At the r2SCAN+rVV10 level, rock salt Al0.75Sc0.25N with As on 8.33% of the anion sites (stress-free, one quasi-random Al36Sc12N44As4 cell) shows a CN_eff(As) of 5.6 and a mean bond distance of As to its bonded neighbours of 2.488 Å.